S<sub>12</sub>WY<sub>6</sub> (R-3) (under biaxial strain of -2.4% in the (0001) plane) was studied in PBEsol, where its average volume per atom equals 21.8 Å³/atom.

chalcopyrite CdSnAs2 (I-42d) (-1.5% biaxial strain in the (110) plane) was studied in PBEsol, where its strain perpendicular to the (110) plane equals 1.236 %.

Within SevenNet-0 (machine-learned potential), ordered CaAl<sub>1.5</sub>Ga<sub>0.5</sub>B<sub>2</sub>O<sub>7</sub> (R3) is found to have a formation energy of -2.78 eV per atom.

Within MACE-MPA-0 (machine-learned potential), CdWN2 (P63/mmc) (remark: doubtful: it relaxed to a cell whose proportions differ from the given one's by over 8%; without LO-TO splitting) is found to have a highest phonon wavenumber at q = 0 (without LO–TO splitting) of 640 cm^-1.

C2N2Se3 (Pnma) (at 3 GPa) was studied in LDA (remark: doubtful), where its orientationally averaged effective hole mass (harmonic average) equals 0.811 mₑ.

Within PBEsol, Co<sub>3</sub>Nb (I4/mmm) is found to have an average volume per atom of 11.7 Å³/atom.

Ag<sub>2</sub>K<sub>2</sub>S<sub>4</sub>Ti (P1) was studied in MACE-MPA-0 (machine-learned potential), where its transverse wave speed c<sub>T</sub> in a polycrystalline solid equals 1.461 km/s and its Debye temperature from elastic constants equals 161.9 K.

Within PBEsol, ordered Mg<sub>0.25</sub>Cd<sub>0.75</sub>S<sub>0.25</sub>Te<sub>0.75</sub> (R3m) (remark: without LO-TO splitting) is found to have a highest phonon wavenumber at q = 0 (without LO–TO splitting) of 282 cm^-1.

Within r2SCAN, IrO<sub>4</sub>Ru (Cmmm) (+3% strain along the [010] axis, no transverse cell relaxation) is found to have a calculated VBM–CBM gap of 0.00 eV.

ordered AlP<sub>0.4</sub>As<sub>0.2</sub>Sb<sub>0.4</sub> (Imm2) was studied in TASK, where its calculated direct band gap equals 1.850 eV.

Within SCAN, Ga<sub>3</sub>Y (I4/mmm) (remark: doubtful: it includes the strain energy of another functional's geometry) is found to have a formation energy of -0.54 eV per atom.

Within r2SCAN, C<sub>14</sub>H<sub>4</sub>S<sub>12</sub> (P-1) (under biaxial strain of -1% in the (001) plane) is found to have a calculated VBM–CBM gap of 1.20 eV.